Crystal; Space group; Theory; Largest lasting moment of a d shell in the paramagnet [μB]; Largest instantaneous moment of a d shell [μB]; Mass enhancement of the quasiparticles
TaNi2Sn; Fm-3m; PBEsol+DMFT; 0.022; 0.978; 1.122